We ran LDA on the (110) surface of NbNiSn (F-43m) (6.3 Å film) and found that its density of states within about 0.2 eV of the Fermi energy is 0.616 states/eV per atom. We ran r²SCAN on a zinc-for-gallium substitution in Ga2Zr2Hf (P4/mbm, #127) (1-in-12 replacement) and found that its a is 7.269 angstrom, its lattice parameter c is 3.721 angstrom, its average distance from the dopant site to its 9 nearest neighbors is 2.827 angstrom and its relative change in mean atomic volume is 0.007 %. We ran r²SCAN+SOC on a lutetium-for-lanthanum substitution in Al4GaAu3La2 (C222, #21) (1-in-6 replacement) and found that its density of states within about 0.4 eV of the Fermi energy is 0.401 states/eV per atom. We ran HSE12s on In2AuAgTe8 (P-1, #2) and found that its average volume per atom is 30.9 A^3/atom. We ran SCAN+rVV10 on CoMgO3 (R-3, #148) (remark: doubtful: it includes the strain energy of another functional's geometry) and found that its E_f is -1.98 eV/atom. When Au2GaSn2 (Cmc21) is calculated with r²SCAN, the density of states within about 0.2 eV of the Fermi energy is 0.240 states/eV per atom. When a strontium-for-potassium substitution in Ta2NaKO6 (Fm-3m, #225) (1-in-4 replacement) is calculated with SevenNet-l3i5 (machine-learned potential), the substitution energy E_sub is -2.03 eV. When In7P5Sb2 (P1, #1) is calculated with B3LYP, the calculated largest energy gap near the Fermi level is 0.829 eV and the calculated occupied-unoccupied gap is 0.829 eV. We ran BEEF-vdW on cerium disilicide (110) (I41/amd, #141) (thickness t = 7.1 Å) (remark: doubtful: it includes the strain energy of another functional's geometry) and found that its γ_surf is 1.06 J/m2. We ran HSE06 on a sheet of Sb3AsS6 (remark: doubtful: it relaxed to a cell whose proportions differ from the given one's by over 8%) and found that its VBM depth below vacuum is 5.96 eV. When Si substituting for C (site 1 of 4) in Ta5Ti2C7 (R-3m) (14.3% Si) is calculated with HSEsol, the density of states within about 0.4 eV of the Fermi energy is 0.279 states/eV per atom. We ran optPBE-vdW on MgPd2Y3 (P4/mmm, #123) and found that its density of states within about 0.4 eV of the Fermi energy is 0.778 states/eV per atom. We ran PBEsol on a neutral Sr vacancy (site 1 of 2) in Sr3TiAl2O9 (P-3m1) (45-atom cell, from the pure elements) and found that its defect formation energy is 9.47 eV. When Ga4Co3Mn (110) (P4/mmm, #123) (thickness t = 5.9 Å) is calculated with HSE06, the density of states within about 0.2 eV of the Fermi energy is 0.171 states/eV per atom and the highest spin magnetic moment among all atomic sites is 4.125 μB. When TaCu2LiSe4 (P-42m, #111) is calculated with r²SCAN (remark: doubtful), the hole conductivity effective mass (directional harmonic mean) is 0.721 m_e. We ran r²SCAN+D3(BJ)-ATM on Hf5S2Se6Te2 (P3m1, #156) and found that its density of states within about 0.4 eV of the Fermi energy is 0.172 states/eV per atom.